{"formula": "ZrSiO4", "sg": "I41/amd", "case": "Mo migration by the interstitial mechanism, path: the lowest for long-range travel along one line, charge +2", "xc": "GGA-PBEsol", "remark": "the supercell may bias an open shell's anisotropy; not checked against measurements", "slope of the migration barrier with tensile biaxial strain in the (001) plane [meV/%]": -120, "slope of the migration barrier with tensile strain under uniaxial stress along [100] (minimum over orientations) [meV/%]": -69, "slope of the migration barrier with tensile strain under uniaxial stress along [100] (maximum over orientations) [meV/%]": -45}
{"formula": "rutile GeO2", "sg": "P42/mnm", "case": "diffusion of interstitial Cr, path: the lowest for long-range travel along one line, charge +3", "xc": "r²SCAN", "remark": "a rival form or path lies close; the supercell may bias an open shell's anisotropy; not checked against measurements", "slope of the migration barrier with tensile biaxial strain in the (001) plane [meV/%]": 121, "slope of the migration barrier with tensile strain under uniaxial stress along [100] (minimum over orientations) [meV/%]": -103, "slope of the migration barrier with tensile strain under uniaxial stress along [100] (maximum over orientations) [meV/%]": 167}
{"formula": "rutile SnO2", "sg": "P42/mnm", "case": "diffusion of interstitial vanadium, path: the lowest for long-range travel along one line, charge +3", "xc": "r²SCAN", "remark": "the supercell may bias an open shell's anisotropy; not checked against measurements", "slope of the migration barrier with tensile biaxial strain in the (001) plane [meV/%]": -49, "slope of the migration barrier with tensile strain under uniaxial stress along [100] [meV/%]": -10}